Simulation summary

[PET-MAD-S 1.6 (machine-learned potential)] CoNiGeSi (space group P21, #4), +2% biaxial strain in the (001) plane: E(ε) − E(0) = 6.618 meV/atom, ⟨σ∥⟩ (tension positive) = 4.428 GPa
[PET-MAD-S 1.6 (machine-learned potential)] ScInN2 (space group P4/mmm, #123), +0.5% uniaxial strain along [110]: E(ε) − E(0) = 0.232 meV/atom, longitudinal stress in uniaxial tension (+) or compression (−) = 1.266 GPa
[r2SCAN] Co3PtPd8Ni4 (space group R3m): total magnetic moment per atom = 0.71 Bohr magnetons per atom
[SevenNet-l3i5 (machine-learned potential)] LaWSb3 (space group Pbcm, #57): Hill-averaged shear modulus GH = 25.64 GPa, VRH Young's modulus = 68.24 GPa